{"compound": "CdZn2STe2", "space_group": "Cm", "system": "neutral Te vacancy (next to 1 Cd and 3 Zn), 36-atom cell, from the pure elements", "method": "PET-OMat-S (machine-learned potential)", "energy of formation [eV]": 2.60}
{"compound": "TaTiSi4", "space_group": "F222, No. 22", "system": "neutral silicon antisite on the tantalum site, 48-atom supercell, elemental reference states", "method": "vdW-DF-C09", "remark": "doubtful: it includes the strain energy of another functional's geometry", "energy of formation [eV]": 4.42}
{"compound": "WZrSi", "space_group": "P31m, No. 157", "system": "neutral silicon vacancy defect (next to 3 W and 6 Zr), 27-atom supercell, elemental reference states", "method": "PBEsol", "energy of formation [eV]": 3.91}
{"compound": "Zn4MgO5", "space_group": "R3m, No. 160", "system": "neutral zinc vacancy defect (site 4 of 4), 30-atom supercell, elemental reference states", "method": "LDA", "energy of formation [eV]": 6.53}
{"compound": "Al2Ga2GeO8", "space_group": "C2/m, No. 12", "system": "neutral oxygen interstitial, 39-atom supercell, elemental reference states", "method": "LDA", "remark": "doubtful: it includes the strain energy of another functional's geometry", "energy of formation [eV]": 1.91}
{"compound": "Cd2SiGeAs4", "space_group": "I-4, No. 82", "system": "neutral silicon vacancy defect, 32-atom supercell, elemental reference states", "method": "PBEsol", "energy of formation [eV]": 2.53}
{"compound": "WSeTe", "system": "neutral tungsten vacancy defect in a sheet, 36-atom supercell, elemental reference states", "method": "revPBE", "remark": "doubtful: it includes the strain energy of another functional's geometry", "energy of formation [eV]": 3.76}
{"compound": "ZnCdO2", "space_group": "P3m1, No. 156", "system": "neutral oxygen vacancy defect (next to 3 Cd and 1 Zn), 36-atom supercell, elemental reference states", "method": "PBE", "energy of formation [eV]": 1.98}
{"compound": "C3Si", "space_group": "P-4m2, No. 115", "system": "neutral carbon vacancy defect (next to 2 C and 2 Si), Si-rich chemical potentials, 32 atoms per supercell, biaxial ε_∥ = +1% in (001)", "method": "SevenNet-0 (machine-learned potential)", "energy of formation [eV]": 0.90}
{"compound": "YLaO3", "space_group": "P3m1, No. 156", "system": "neutral oxygen vacancy defect (site 8 of 9), 45-atom supercell, elemental reference states", "method": "SevenNet-0 (machine-learned potential)", "energy of formation [eV]": 5.49}
{"compound": "Ge3N4", "space_group": "I-43d, No. 220", "system": "neutral interstitial fluorine, supercell of 28 atoms, under germanium-rich conditions", "method": "PBE", "energy of formation [eV]": 1.14}
{"compound": "ZrTiH2", "space_group": "Pmmm", "system": "neutral Ti vacancy, 32-atom cell, from the pure elements", "method": "r²SCAN", "energy of formation [eV]": 2.77}